Calculated properties

Calculations on the H-transfer step from adsorbed CH3C(C)CC(CH2)CH2 to the Ru(10-15) surface, CH3C(C)CC(CH2)CH2* → CH3C(C)CC(CH)CH2* + H* with RPBE//rev-vdW-DF2 (remark: not checked against measurements) yield a reaction energy relative to isolated adsorbed species, without coadsorbate interactions of 0.02 eV.
With optB88-vdW//rev-vdW-DF2, we obtain for BF* → B* + F* on B-precovered Mo(110) (23.2 B atoms/nm²) (1.12 nm² surface supercell) (remark: not checked against measurements) a reaction energy relative to isolated adsorbed species, without coadsorbate interactions of -0.02 eV.
Calculations on the reaction [C2H5O]* + MoO2Cl2 → Cl* + [C2H5O]MoO2Cl at a full inhibitor layer of ethanol (bound by EtOH + OH* → C2H5O* + H2O; 3.4 per nm²) on amorphous SiO2 with 4.1 OH per nm² (1.45 nm² cell) with HSE06-D3(BJ)//r2SCAN+rVV10 (remark: not checked against measurements; one patch of a glass that a learned potential made; the slab has a lower form) yield an adsorbed-product state energy with respect to the isolated reactants of -0.01 eV and a ΔE, separated reactants → separated products of 0.42 eV.